First-principles data

Crystal	Case	Theory	e²qQ/h for ⁶⁹Ga [MHz]	Voronoi atomic spin population ρ [electrons]
wurtzite gallium nitride	complex formed by a B-on-Ga substitution and a Mg-on-Ga substitution, charge 0, spin 1/2, about C1 symmetry, nucleus: Ga with 4 N at 1.88 to 1.95 Å, 1.94 Å from the atom with the most spin	r2SCAN on HSE06 geometries	-18.7	-0.006